HSE predicts that Cr2MoVN4 (P-6m2) ((0001)-plane biaxial strain: -0.75%) has a V/N of 8.4 Å^3/atom.